We ran r²SCAN on Sc3AuZn (Cmcm) and found that its resistivity times mean free path along worst axis is 74.3 ×10⁻¹⁶ Ω m². When PbAc2Br8 (C2/m) is calculated with HSE06, the calculated least direct gap is 4.06 eV, the calculated band gap with spin-orbit coupling is 3.44 eV and the calculated least direct gap with spin-orbit coupling is 3.48 eV. We ran r²SCAN on Ho3Si3O10F (P21/c) and found that its distance to the next valence band is 0.00 eV. We ran r²SCAN on Y3MgC4 (Immm) and found that its resistivity times mean free path along worst axis is 31.5 ×10⁻¹⁶ Ω m².